| Crystal | Method | Valence band discontinuity ΔEv (positive if higher in the film) [eV] | Conduction band discontinuity ΔEc (positive if higher in the film) [eV] |
|---|---|---|---|
| ScN(100) [Fm-3m]/AlSb(100) [F-43m] interface | r2SCAN+rVV10 with HSE06 band edges | -0.637 | -1.27 |
| SiSe2(110) [Ibam]/AlP(110) [F-43m] interface | r2SCAN+rVV10 with HSE06 band edges | -0.892 | -0.501 |
| Mg2SiO4(100) [Pnma]/MoTe2(0001) [P6_3/mmc] interface | r2SCAN+rVV10 with HSE06 band edges | -1.50 | 4.08 |
| InGaAs2(100) [P-4m2] [zincblende (110)]/Ba3MgNb2O9(11-20) [P-3m1] interface | r2SCAN+rVV10 with HSE06 band edges | 3.28 | -0.418 |